Simulation summary

m-HfO2(001), bare and reconstructed, then with O replaced by 2 F at 0.9 per nm², recoil ejection of F from the surface, outermost F atom with 2 F-Hf bonds to the surface, 8.717 eV recoil along the outward surface normal, 1.06 nm² cell, 0 K, single trajectory
functional: r2SCAN molecular dynamics
remark: the fragment may still share charge with the slab where its flight was stopped
force pulling the F atom back toward the surface at 55.91 fs: 0.37 eV/Å